Simulation summary

GaNa10P6Ta (P21)
functional: r2SCAN
magnetization M: 0.00 μ_B/atom

CrO8ReTl (P-3)
functional: r2SCAN+rVV10
magnetization M: 0.00 μ_B/atom

HfBi (P4/nmm)
functional: optB86b-vdW
magnetization M: 0.00 μ_B/atom

Au2MgMn3Te12 (Pm)
functional: r2SCAN
remark: the magnetic order is undecided
magnetization M: 0.73 μ_B/atom

BaCu4Se3 (Cmcm)
functional: r2SCAN
magnetization M: 0.00 μ_B/atom

Cu7Ge2 (C2/m)
functional: r2SCAN
magnetization M: 0.00 μ_B/atom

B8PtTi3W2 (Pmmm)
functional: r2SCAN
magnetization M: 0.00 μ_B/atom

InLaS3 (Pnma)
functional: r2SCAN
magnetization M: 0.00 μ_B/atom

Mn2AlO6 (Cmmm)
functional: r2SCAN
magnetization M: 0.22 μ_B/atom

C3Nb4Zn (P63/mmc)
functional: r2SCAN
magnetization M: 0.00 μ_B/atom

TlBa2NbO6 (Fm-3m)
functional: HSE06
magnetization M: 0.00 μ_B/atom

K4Nb9O16 (Fmm2)
functional: r2SCAN
magnetization M: 0.00 μ_B/atom

ordered In0.75Ga0.25Te (P31m)
functional: r2SCAN+rVV10
magnetization M: 0.00 μ_B/atom

CoNb2Si2 (Immm)
functional: r2SCAN
remark: the magnetic order is undecided
magnetization M: 0.08 μ_B/atom

CuO6Ta2 (P42/mnm)
functional: r2SCAN+U+rVV10
magnetization M: 0.00 μ_B/atom

B5Ba10CuN12 (C2/m)
functional: r2SCAN+rVV10
magnetization M: 0.00 μ_B/atom